Computed values

With DFT-r2SCAN, we obtain for Ag2InAlSeS3 in P1 a lowest optical phonon at the zone centre (negative if imaginary) of 27.19 cm⁻¹, a mean electronic relative permittivity of 6.077 and a long-wavelength refractive index (mean over directions) of 2.465. Calculations on TaNbGe in Fmmm with DFT-PBEsol yield a lowest optical phonon at the zone centre (negative if imaginary) of 86.44 cm⁻¹. Calculations on BaSrTe2O6 in R-3 with MACE-MPA-0+D3(BJ) (machine-learned potential) yield a lowest optical phonon at the zone centre (negative if imaginary) of 74.47 cm⁻¹. Calculations on Ag2CdGeSe2Te2 in Fmm2 with DFT-r2SCAN yield a lowest optical phonon at the zone centre (negative if imaginary) of 22.14 cm⁻¹, a mean lattice thermal conductivity at 300 K of 0.739 W/(m K) and a mean lattice thermal conductivity at 300 K with a single isotope of each element of 0.743 W/(m K). Calculations on LuNiF6 in R-3 with PET-OMat-S (machine-learned potential) yield a lowest optical phonon at the zone centre (negative if imaginary) of 87.56 cm⁻¹. With DFT (LDA), we obtain for InGaSe2I2 in Cm (-0.75% (010) biaxial strain) a lowest optical phonon at the zone centre (negative if imaginary) of 27.99 cm⁻¹. Calculations on Sr2Ni2Ru2Si3Ge in C2 ((001) in-plane biaxial strain of +1.5%, no out-of-plane cell relaxation) with DFT-r2SCAN yield a lowest optical phonon at the zone centre (negative if imaginary) of 112.8 cm⁻¹. Calculations on NbRh3Ga2 in P4/mmm with HSEsol yield a lowest optical phonon at the zone centre (negative if imaginary) of 99.28 cm⁻¹. With r²SCAN+rVV10, we obtain for Ga2As2STe5 in R3m a lowest optical phonon at the zone centre (negative if imaginary) of -29.19 cm⁻¹. Calculations on BaSrPtCl in P21/m with MACE-MPA-0 (machine-learned potential) yield a lowest optical phonon at the zone centre (negative if imaginary) of 43.07 cm⁻¹. Calculations on TaWSe3Te in P3m1 with rVV10 yield a lowest optical phonon at the zone centre (negative if imaginary) of 18.45 cm⁻¹. With PET-OMAD-S (machine-learned potential), we obtain for SnGeS4 in I-4 (+3% (100) biaxial strain) a lowest optical phonon at the zone centre (negative if imaginary) of 62.88 cm⁻¹.